Simulation summary

The chlorine–scandium complex (Cl_C–Sc_Si) in 4H-SiC (P6₃mc, no. 186) (4H polytype, charge -1, spin 1/2, on the hexagonal site of C and the quasi-cubic site of Si, about C1 symmetry, nucleus: Si with 4 C at 1.88 to 1.89 Å and 1 Si at 2.63 Å, 2.63 Å from the atom with the most spin) was studied in r2SCAN on HSE06 geometries, where its ∫(ρ↑ − ρ↓) dV over the atom's Voronoi cell equals 0.057 electrons.
Within r2SCAN on HSE06 geometries, the lutetium–copper complex (Lu_Hf–Cuᵢ) in baddeleyite-type HfO₂ (charge +1, spin 1/2, about C1 symmetry, nucleus: Lu with 7 O at 2.14 to 2.32 Å, part of the defect, 2.99 Å from the atom with the most spin) is found to have a ∫(ρ↑ − ρ↓) dV over the atom's Voronoi cell of -0.001 electrons.